Calculated properties

With RPBE, we obtain for Mn at the Σ3 (111)[1-10] symmetric tilt grain boundary of bcc Mo (A = 0.69 nm² per solute) (remark: the same calculation in r2SCAN missed its lab check) a solute binding energy at the most stable site relative to a substitutional site in bulk Mo, negative if bound of -0.83 eV.
Calculations on Si at the Mo(110)/TiN(111) coincidence interface with N-terminated TiN (solute coverage 1 atom per 0.98 nm², 14:13 coincidence cell, 0.8° rotation, TiN strained 0.2% and -2.7%) with DFT-r2SCAN (remark: not checked against measurements; an idealized interface, with no sites tried inside the TiN) yield a solute binding energy at the most stable site relative to a substitutional site in bulk Mo, negative if bound of -0.25 eV.